Crystal & Case & Method & Remark & Result \\
\hline
α-cristobalite SiO2(101) with 4.9 Si-CH3 per nm² & O atom (in CO2; bonded to C, and to Si of the surface) of reacted CO2 (turned into C2H3O2 (with CH3 from the slab, on Si)), coverage 0.61 per nm² & r2SCAN ΔSCF on r2SCAN+rVV10 geometries & its lab check passed, but had no case like this; other products may be lower & O 1s core ionization energy (relative to the vacuum level of the surface with no adsorbate, calibrated using one experimental peak) 537.96 eV; XPS chemical shift of O 1s from the substrate component 1.14 eV; ΔBE_initial(O 1s) vs. substrate peak 1.12 eV; core-hole screening contribution to the O 1s BE shift relative to the substrate signal 0.02 eV \\
wurtzite Al$_{0.67}$Sc$_{0.33}$N doped with 8.33% B on the cation sites & single-domain (0001) epitaxial film, -3% biaxial strain, alloy modeled by one Al$_{28}$Sc$_{16}$B$_4$N$_{48}$ SQS & DFT (LDA) & not checked against measurements & e33 piezoelectric coefficient 1.47 C/m2; e31 piezoelectric coefficient -0.77 C/m2; e15 piezoelectric coefficient -0.45 C/m2; effective thin-film piezoelectric coefficient e$_{31}$,f -1.60 C/m2 \\